Calculated properties

At the r2SCAN level, monoclinic Zn<sub>8</sub>Ag<sub>2</sub>Au<sub>3</sub>Cu in Pm, no. 6 shows a mean separation ⟨d⟩ between gold and its 11 closest neighbors of 2.773 Å and a mean separation ⟨d⟩ between copper and its 11 closest neighbors of 2.670 Å.

At the r2SCAN level, the (110) surface of CoPt2Cu in P4/mmm (7.6 Å film) shows a magnetic moment per atom of 0.70 Bohr magnetons per atom.

According to HISS, a neutral Sn vacancy in In6GaSn2 in C2/m (27-atom cell) has a density of states N(E) averaged over approximately E<sub>F</sub> ± 0.4 eV of 0.415 states/eV per atom.

According to LDA, neutral interstitial Na in trigonal ThNa<sub>2</sub>F<sub>6</sub> in P-31m, no. 162 (27-atom cell, from the pure elements) (remark: doubtful: it includes the strain energy of another functional's geometry) has a defect formation energy of 1.09 eV.

According to r2SCAN, a neutral interstitial O atom in trigonal Ti<sub>4</sub>CSb<sub>2</sub>P in P-3m1, no. 164 (32-atom cell, from the pure elements) has a defect formation energy of -1.16 eV.

At the r2SCAN level, a neutral Sn vacancy in Sn4S5 in I4/m (36-atom cell, S-rich) shows a defect formation energy of -0.39 eV.

According to PET-OMat-S (machine-learned potential), monoclinic CrNbTe<sub>5</sub> in P2<sub>1</sub>/m, no. 11 has a mean atomic volume of 28.2 Å3/atom.

At the HSE06 level, substitutional Hg on the In site in orthorhombic MnInScSe<sub>3</sub> in Cmcm, no. 63 (1 in 6) (remark: not the ground state) shows a density of states N(E) averaged over approximately E<sub>F</sub> ± 0.4 eV of 0.066 states/eV per atom, an electron spin polarization in an energy window around E<sub>F</sub> of 96.67 %, a total spin magnetic moment of the cell of 29 μ_B and a largest local spin magnetic moment μ<sub>spin</sub> of 4.297 μ_B.

At the MS-B86bl level, the (100) surface of MgHg2Zn2Se5 in I-4m2 (8.3 Å film) (remark: doubtful: it includes the strain energy of another functional's geometry) shows a γ<sub>surf</sub> of 0.18 J m⁻².

At the optB86b-vdW level, the tetragonal Zn<sub>2</sub>PdTa(1 1 0) surface in P4/mmm, no. 123 (4.1 Å film) (remark: doubtful: it includes the strain energy of another functional's geometry) shows a γ<sub>surf</sub> of 1.79 J m⁻².

At the PBEsol level, a neutral Ti antisite on the Hf site (site 2 of 2) in orthorhombic VTiHf<sub>2</sub>O<sub>8</sub> in Pmmm, no. 47 (36-atom cell) shows a density of states N(E) averaged over approximately E<sub>F</sub> ± 0.4 eV of 0.231 states/eV per atom, an electron spin polarization in an energy window around E<sub>F</sub> of 95.28 %, a total spin magnetic moment of the cell of 3 μ_B and a largest local spin magnetic moment μ<sub>spin</sub> of 0.925 μ_B.

At the HSE06 level, the Ag(Cu) defect in MgCuO2 in Cmme, no. 67 (site fraction 1/8) (remark: doubtful: the cells may differ in a second way, such as a distortion that only some of them made, so their differences needn't come from the stated change) shows a density of states N(E) averaged over approximately E<sub>F</sub> ± 0.4 eV of 0.077 states/eV per atom.

According to PBEsol, HfZrTa2Sn2 in Fmm2 has a mean atomic volume of 20.5 Å3/atom.

According to r²SCAN+D3(BJ)-ATM, substitutional Hg on the Ga site (site 1 of 3) in m-GaTe (5.56% Hg) has a theoretical maximum bandgap in the neighbourhood of the Fermi energy of 1.115 eV and a theoretical energy separation between the highest filled and lowest empty states of 0.000 eV. When undoped GaTe (C2/m) is measured, the band gap is 1.66 eV (298 K).

According to PET-OMat-S (machine-learned potential), rhombohedral Al<sub>2</sub>CoTi in R-3m, no. 166 has a ΔH<sub>f</sub> of -0.19 eV atom⁻¹.

According to optB88-vdW, tetragonal Mo<sub>5</sub>W<sub>4</sub> in I4/mmm, no. 139 has a density of states N(E) averaged over approximately E<sub>F</sub> ± 0.4 eV of 0.596 states/eV per atom.

According to r2SCAN, a neutral Cl antisite on the Te site in a sheet of RhTeCl (36-atom cell) (remark: doubtful) has an electron affinity of 4.55 eV.

At the r²SCAN+SOC level, trigonal InCuAgAu in P3m1, no. 156 shows a density of states N(E) averaged over approximately E<sub>F</sub> ± 0.4 eV of 0.268 states/eV per atom.

At the PBEsol level, a neutral O vacancy (site 6 of 7) in BaCrP2O7 in P-1 (44-atom cell, from the pure elements) shows a defect formation energy of 4.50 eV.

According to HSEsol, the (010) surface of SrVO3 in P21/m (5.9 Å film) has an electron affinity of 1.44 eV.

At the PET-OMAD-S (machine-learned potential) level, trigonal Zn<sub>2</sub>CaBaGe<sub>2</sub> in P-3m1, no. 164 (remark: without LO-TO splitting) shows a highest Γ-point phonon frequency of 217 cm^-1.

At the HSE06 level, trigonal HfCdN<sub>2</sub> in P3m1, no. 156 shows an a-axis length of 3.313 Å, a unit cell dimension c of 5.726 Å, a D<sub>calc</sub> of 9.727 g/cc, an average distance from each atom to its closest neighbor of 2.178 Å and a mean separation ⟨d⟩ between cadmium and its 4 closest neighbors of 2.292 Å.

At the HSE06 level, monoclinic ZnSrHg<sub>2</sub>O<sub>4</sub> in P2/m, no. 10 shows an electron effective mass m* of 0.51 m_0.

At the PBEsol level, the (100) surface of WMo8 in I4/mmm (9.4 Å film) shows a γ<sub>surf</sub> of 3.54 J m⁻².

According to revTPSS, substitutional Hg on the Al site in B8 AlP (1 in 18) has a density of states N(E) averaged over approximately E<sub>F</sub> ± 0.4 eV of 0.235 states/eV per atom.

According to PBEsol, the orthorhombic Ni<sub>6</sub>Fe<sub>5</sub>Ge(0 0 1) surface in Immm, no. 71 (5.2 Å film) has an electron work function of 4.81 eV.

At the PBEsol level, the tetragonal Ni<sub>4</sub>Ti(1 1 0) surface in I4/m, no. 87 (15.9 Å film) shows a density of states N(E) averaged over approximately E<sub>F</sub> ± 0.2 eV of 1.194 states/eV per atom.

According to HSE06, the orthorhombic FeSO<sub>4</sub>(1 0 0) surface in Pmn2<sub>1</sub>, no. 31 (11.9 Å film) (remark: not the ground state) has an electron affinity of 2.99 eV.

At the HSE06 level, Ti2Zr2Se7Te in Pm shows a density of states N(E) averaged over approximately E<sub>F</sub> ± 0.4 eV of 0.127 states/eV per atom.

According to rVV10, substitutional As on the Si site in ThCr2Si2-type Co<sub>2</sub>NpSi<sub>2</sub> (1 in 10) (remark: not the ground state) has an energy of substitution of 0.27 eV.

According to HSE06, substitutional Hf on the Ti site in hexagonal In<sub>3</sub>Rh<sub>2</sub>Ti<sub>3</sub> in P-62m, no. 189 (1 in 9) has a density of states N(E) averaged over approximately E<sub>F</sub> ± 0.4 eV of 0.348 states/eV per atom.

At the LDA level, the trigonal Pb<sub>2</sub>K<sub>2</sub>AsSb(11-20) surface in P3m1, no. 156 (6.6 Å film) shows an ionization potential of 3.67 eV.